First-principles data

HSE06 predicts that palladium substituting for gallium in zinc blende gallium monoarsenide (charge -1, spin 1, about C3v symmetry, nucleus: As with 3 Ga at 2.41 Å and 1 Pd at 2.46 Å, 2.46 Å from the atom with the most spin) (remark: the ground state is unsure; sensitive to the k-mesh) has an arsenic-75 quadrupolar coupling constant C_Q of -87.1 MHz, a η_EFG of 0.00, a N↑ − N↓ in the atom's Voronoi cell of 0.019 electrons, a spin-up minus spin-down s occupation in the atom's PAW sphere of -0.002 electrons, a p contribution to the site's PAW-sphere spin magnetisation of 0.003 electrons and a d-projected spin magnetization within the atom's PAW sphere of 0.004 electrons.